Computed values

## tetragonal ordered LiI0.4Br0.6 in No. 139
r2SCAN+D4 results
frequency of the lowest-lying optical mode: 40 cm^-1
highest zone-centre vibrational frequency including the LO shift: 365 cm^-1
total width Δω of the hyperbolic spectral ranges: 254 cm^-1
wavenumber of the lowest infrared-active vibration: 44 cm^-1

## trigonal TlCrSe2 in No. 164
HSE06 results
calculated energy gap: 0.1 eV

## rhombohedral NaSeH in No. 160
r2SCAN+rVV10 results
calculated energy gap: 3.2 eV

## rhombohedral Sr2AsCl in No. 166
r2SCAN+rVV10 results
calculated energy gap: 1.6 eV